HSE06 ΔSCF on r²SCAN geometries run on amorphous In-Zn mixed oxide with a molar In-to-Zn ratio of 1:3, Zn atom (neighbours O at 1.95, 1.97 and 2.03 Å; H at 1.64 Å; nearest metal Zn at 2.82 Å; 1.64 Å from the defect) at an O vacancy holding one H (charge -1; as H on metal; the missing O was bonded to 2 In and 2 Zn; nearest metals Zn at 1.8 Å, In at 2.0 Å, In at 2.3 Å, Zn at 2.4 Å and Zn at 3.3 Å) (remark: not checked against measurements; a learned potential made the glass; it may ionize in a larger cell; metals trap two of the electrons, and in HSE06 such forms are almost never as stable as charge +1; without the cell's charged background, about 0.2 eV higher per unit of positive charge) finished: E_B(Zn 2p) − ⟨E_B(Zn 2p, defect-free film)⟩ = 0.32 eV